Computed values

crystal  space group  method  calculated band gap Eg [eV]
Na₄Rh₃S₈Tc  R-3m  HSE06  0.95
Sr2CuCoN2  Pmmm  HSE06  0.61
C₅H₁₂F₅N₂P  Cc  HSE06  4.94
Bi₃Mg₄Na  R-3m  HSE06  0.50
AgMn₂O₆Pa  R3  HSE06  1.59
ordered NaSe₀.₇₅S₀.₂₅  P3m1  HSE06  1.59
Np₂O₉P₂  Cmce  HSE06  3.39
BiTi₂  Cmcm  r2SCAN  0.00
CaCs₂F₆Sn  Fm-3m  HSE06  5.36
rhodium(III) phosphate  Imma  HSE06  3.14
F₆Ni₂Pb  P-31m  HSE06  5.66
CsAg3TiSe4  P-43m  HSE06  2.11